Calculated properties

Na3HF2 in C2/m, +1.6% uniaxial strain along [100], other dimensions held / PBE / total energy per atom referenced to zero strain: 0.586 meV/atom / σ_uniaxial (tensile > 0): 1.045 GPa
SnSe2, sheet, +2.4% biaxial strain in its plane / PBE / total energy per atom referenced to zero strain: 10.58 meV/atom / average in-plane stress σ_2D (+ tensile, − compressive): 1.562 N/m
Ga6Al2TeSe7 in P3m1, +1% biaxial strain in the (10-10) plane, other dimensions held / SevenNet-l3i5+D3(BJ) (machine-learned potential) / total energy per atom referenced to zero strain: 0.930 meV/atom / mean in-plane normal stress in the tension-positive convention: 0.566 GPa
face-centered cubic palladium, +2% biaxial strain in the (001) plane, other dimensions held / GFN1-xTB (tight binding) / total energy per atom referenced to zero strain: 12.34 meV/atom / mean in-plane normal stress in the tension-positive convention: 5.401 GPa
O₅SbTa in Pm, +1.2% uniaxial strain along [010] / PBE / total energy per atom referenced to zero strain: 3.134 meV/atom / σ_uniaxial (tensile > 0): 6.539 GPa
Ba₂O₆PbZr in Fm3̄m, +1% biaxial strain in the (111) plane / MACE-MPA-0 (machine-learned potential) / total energy per atom referenced to zero strain: 2.213 meV/atom / mean in-plane normal stress in the tension-positive convention: 2.210 GPa
ZrTiSi4 in C2/m, +1.6% biaxial strain in the (100) plane, other dimensions held / PET-MAD-S 1.6 (machine-learned potential) / total energy per atom referenced to zero strain: 7.978 meV/atom / mean in-plane normal stress in the tension-positive convention: 4.938 GPa
ordered In₀.₅Al₀.₅P in P4̄m2, +2.4% uniaxial strain along [001] / PET-OMat-S+D3(BJ) (machine-learned potential) / total energy per atom referenced to zero strain: 2.695 meV/atom / σ_uniaxial (tensile > 0): 1.656 GPa
K2NaAlF6 in Fm-3m, -2.25% biaxial strain in the (111) plane, other dimensions held / LDA / total energy per atom referenced to zero strain: 6.753 meV/atom / mean in-plane normal stress in the tension-positive convention: -4.135 GPa
CP₄Zr₄ in I4/mmm, -0.75% biaxial strain in the (001) plane / SevenNet-0 (machine-learned potential) / total energy per atom referenced to zero strain: 1.043 meV/atom / mean in-plane normal stress in the tension-positive convention: -0.921 GPa
Si₄Ti₃W in Pm, +1% uniaxial strain along [100], other dimensions held / PET-OMat-S (machine-learned potential) / total energy per atom referenced to zero strain: 1.556 meV/atom / σ_uniaxial (tensile > 0): 3.327 GPa
CuW in R3̄m, -1.5% biaxial strain in the (0001) plane / EAM (force field) / total energy per atom referenced to zero strain: 7.072 meV/atom / mean in-plane normal stress in the tension-positive convention: -5.103 GPa
MgZnO2 in R-3m, +0.75% biaxial strain in the (0001) plane / PBEsol / total energy per atom referenced to zero strain: 1.170 meV/atom / mean in-plane normal stress in the tension-positive convention: 2.535 GPa
W3MoGeSi7 in Imm2, +1.2% biaxial strain in the (001) plane / PET-OMat-S (machine-learned potential) / total energy per atom referenced to zero strain: 5.234 meV/atom / mean in-plane normal stress in the tension-positive convention: 4.994 GPa
C₇NbSi₆ in R3m, +2% biaxial strain in the (0001) plane, other dimensions held / CHGNet 0.3.0 (machine-learned potential) / total energy per atom referenced to zero strain: 11.46 meV/atom / mean in-plane normal stress in the tension-positive convention: 8.307 GPa
ordered Sn₀.₅Ge₀.₅Se, two-dimensional (2D) nanosheet, +3% biaxial strain in its plane / rev-vdW-DF2 / total energy per atom referenced to zero strain: 10.48 meV/atom / average in-plane stress σ_2D (+ tensile, − compressive): 2.463 N/m